Computed values

When La2Au3Al4Ge (P-4m2) (-2% strain applied along the [100] axis) is calculated with DFT-PBEsol, the computed energy band gap is 0.0 eV.
We ran DFT-PBEsol on Ag2POF5 (Imm2) (on the lattice of Ag2AsOF5) (remark: doubtful) and found that its hole conductivity effective mass (directional harmonic mean) is 6.211 m_e.